Simulation summary

| crystal | system | theory | remark | binding energy (positive if bound) relative to 2 separate atoms of interstitial H 8.3 Å into the Si0.75Ge0.25 (Fermi level at mid-gap of Si0.75Ge0.25) [eV] | binding energy (positive if bound) relative to 2 separate atoms of interstitial H 8.3 Å into the Si0.75Ge0.25 (Fermi level at the CBM of Si0.75Ge0.25) [eV] |
|---|---|---|---|---|---|
| Si vacancy with added 2 H near the interface of pseudomorphic Si0.75Ge0.25 on Si(001) | 3.4 angstroms inside the Si0.75Ge0.25 from interface 1 | HSE06 | one site in one model; not checked against measurements | 4.44 | 2.83 |